vdW-DF-cx run on CaScSe2 [P4/nmm], (100) surface, 4.0 Å film (remark: doubtful: it includes the strain energy of another functional's geometry) finished: γ_surf = 1.0 J/m^2
HSE06 hybrid DFT run on Ti2NbGe6(0 0 1) surface [C222], 13.5 Å thick film (remark: doubtful: it includes the strain energy of another functional's geometry) finished: γ_surf = 1.8 J/m^2
HSE06 hybrid DFT run on PdZn5(0 1 0) surface [Cmmm], 17.3 Å thick film (remark: doubtful: it includes the strain energy of another functional's geometry) finished: γ_surf = 1.1 J/m^2
r2SCAN meta-GGA run on VNi2Ge [P21/m], (010) surface, 5.7 Å film finished: γ_surf = 1.9 J/m^2
DFT (PBEsol) run on SrY2Ni4Ga2(1 1 0) surface [C2/m], 7.6 Å thick film finished: γ_surf = 1.5 J/m^2
PET-OMAD-S (machine-learned potential) run on ScSH(11-20) surface [P-6m2], 5.2 Å thick film finished: γ_surf = 1.5 J/m^2
DFT (PBEsol) run on In4AlP2Sb3(0 1 0) surface [Imm2], 8.8 Å thick film finished: γ_surf = 0.5 J/m^2
HISS run on Ag9Cu [P4/m], (110) surface, 9.0 Å film (remark: doubtful: it includes the strain energy of another functional's geometry) finished: γ_surf = 1.0 J/m^2
r2SCAN meta-GGA run on CaHgSn(10-10) surface [P63mc], 8.3 Å thick film finished: γ_surf = 1.0 J/m^2
r2SCAN+D3(BJ) run on TaPt2 [Pnma], (001) surface, 12.8 Å film finished: γ_surf = 2.8 J/m^2
PET-MAD-S 1.6 (machine-learned potential) run on PtBiS(0 0 1) surface [P213], 6.3 Å thick film finished: γ_surf = 0.5 J/m^2
vdW-DF3-opt1 run on HfMoSb4(0 1 0) surface [Cm], 9.0 Å thick film (remark: doubtful: it includes the strain energy of another functional's geometry) finished: γ_surf = 1.4 J/m^2